Simulation summary

| compound | space group | system | functional | remark | result |
|---|---|---|---|---|---|
| InGaSSe | R3m | sheet, 1 layer | DFT-r2SCAN | doubtful | electron affinity 3.78 eV |
| (110) thortveitite-type cadmium pyrovanadate surface | - | film thickness 5.5 Å | DFT-PBE | - | mean distance to the nearest neighbour 1.808 Å; distance between the film's outermost nuclei 4.387 Å; shortest distance between two atoms 1.702 Å |